Q: What does r2SCAN+D3(BJ)-ATM give for a neutral vacancy on the phosphorus sublattice (V_P) (next to 4 B) in Al3B5N5P3 (P1) (32-atom cell)?
A: The net spin moment of the cell is 1 μB and the largest spin moment on one atom is 0.137 μB.